* Ca2Ce2H9 (space group I4/mmm): r2SCAN density 3.76 g/cm³, energy above competing phases 20 meV/atom, cohesive energy 3.20 eV/atom, states at Fermi level 0.13 per eV per atom
* SrCaO$_4$ (space group C2/m): HSE06 computed band gap 4.87 eV
* MnTiSb (space group P4/nmm): PBEsol+DMFT at 600 K with a fixed double counting magnetic ions' share of the states at the poorer edge of the gap by DMFT, taken as 0 if there is no gap or a wide band sets it 0.00 %, mean lasting moment of the Mn atoms by DMFT 2.58 μB
* IrZrAs (space group Pnma): r2SCAN formation energy -0.99 eV/atom
* BaSrCeHfO6 (space group P-1): HSE06 computed least direct gap 4.24 eV, computed band gap with spin-orbit coupling 4.14 eV
* Ni$_2$CoTi (space group Amm2): r2SCAN shear modulus 99 GPa, Young's modulus 255 GPa
* Zn$_2$CuNaF$_7$ (space group C2/c): r²SCAN+U+rVV10 formation energy -2.45 eV/atom
* GaNi$_2$Ge$_3$ (space group C222$_1$): r2SCAN magnetic moment 0.00 μB/atom